Simulation summary

According to DFT-r2SCAN, AgHS (R3m) has a formation energy from the elements of -0.12 eV per atom. At the DFT-r2SCAN level, CuMg4Yb (P-62m) shows a formation energy from the elements of -0.09 eV per atom. At the DFT-r2SCAN level, FeGaIr2 (Fm-3m) shows a formation energy from the elements of -0.35 eV per atom. At the DFT-r2SCAN level, AuLi3Te2 (Pn-3m) shows a formation energy from the elements of -0.85 eV per atom. According to r2SCAN+rVV10, BiNaPb2Te4 (P1) has a formation energy from the elements of -0.54 eV per atom. According to DFT-r2SCAN, Cu2ZnGa (Pnma) has a formation energy from the elements of -0.10 eV per atom. According to DFT-r2SCAN, F6GaRbTl2 (Fm-3m) has a formation energy from the elements of -2.56 eV per atom. According to DFT-r2SCAN, Al2NiZn (P4/mmm) has a formation energy from the elements of -0.27 eV per atom. At the DFT-r2SCAN level, bastnäsite-type yttrium fluorocarbonate shows a formation energy from the elements of -2.91 eV per atom. According to r2SCAN+rVV10, PbICl (R-3m) has a formation energy from the elements of -1.07 eV per atom. At the DFT-HSE06 level, LiNbO6Sr3 (R-3c) shows a formation energy from the elements of -2.83 eV per atom. According to r2SCAN+rVV10, KPb (R-3m) has a formation energy from the elements of -0.12 eV per atom.